DFT results

trigonal YLuAl₂O₆ (P3̄m1); DFT-LDA; calculated direct band gap: 3.877 eV
rhombohedral dithallium oxide (R-3m), under uniaxial strain of +0.75% in the [11-20] direction; r2SCAN+D3(BJ); energy relative to the unstrained structure: 0.127 meV/atom; longitudinal stress in uniaxial tension (+) or compression (−): 0.311 GPa